Calculated properties

| crystal | symmetry | case | functional | remark | result |
|---|---|---|---|---|---|
| Ga7AlTe2Se6 | P3m1 | Cd substituting for Ga (site 3 of 7), 1 in 28 | r²SCAN+D3(BJ) | doubtful: the moment doesn't fit the electron count, so bands are partly filled on this k-mesh | M_tot per cell 0.779 μB; largest atomic spin magnetic moment 0.072 μB |
| LaIr2Al2 | P4/nmm | - | HSE | doubtful: it includes the strain energy of another functional's geometry | enthalpy of formation -1.02 eV per atom |
| ordered In0.2Al0.8As0.4Sb0.6 | Cm | - | PET-MAD-S 1.6+D3(BJ) (machine-learned potential) | - | G_Hill 30.06 GPa; isotropic Young's modulus in the Voigt–Reuss–Hill (VRH) scheme 76.56 GPa; νH 0.274; estimated Vickers hardness (empirical correlation) 4.539 GPa; speed of sound (longitudinal, polycrystalline) 4.622 km/s; aggregate shear-wave velocity VS 2.581 km/s |
| CuZn3Ga(100) surface | Cmcm | 8.6 Å thick layer | r²SCAN | - | vacuum work function 4.62 eV |
| LiYbO2 | - | (001) film, about 7 Å thick | GGA-PBEsol | doubtful | vertical distance between the top and bottom atoms 4.894 Å |
| ordered InP0.75As0.25 | P3m1 | neutral native In interstitial, 32-atom supercell, referenced to the pure elements | AM05 | doubtful: it includes the strain energy of another functional's geometry | defect formation enthalpy ΔHf 2.22 eV |
| MoNCl3 | P-1 | neutral Cl vacancy (site 4 of 6), 40-atom cell | r²SCAN+rVV10 | - | mean outward relaxation of the nearest neighbours around the defect 0.314 Å; maximum host-atom displacement 0.369 Å |
| Ti8C5 | R-3m | - | MVS | - | density of states within about 0.4 eV of the Fermi energy 0.446 states/eV per atom |
| Y3Co2Sn3(010) surface | C2/m | 6.5 Å thick layer | GGA-PBEsol | - | density of states within about 0.2 eV of the Fermi energy 0.974 states/eV per atom |
| InAl2P3 | R3 | neutral vacancy on the P sublattice (site 1 of 4), 48-atom supercell, referenced to the pure elements | MACE-MPA-0+D3(BJ) (machine-learned potential) | - | defect formation enthalpy ΔHf 4.01 eV |
| RbGeSbBr6(11-20) surface | P312 | 10.8 Å thick layer | HLE16 | - | ionization energy 7.92 eV |
| GaSnBi | Cm | - | HSE | doubtful: the k-mesh, or the interpolation on it, may be too coarse | atomic volume 25.7 Å³ per atom |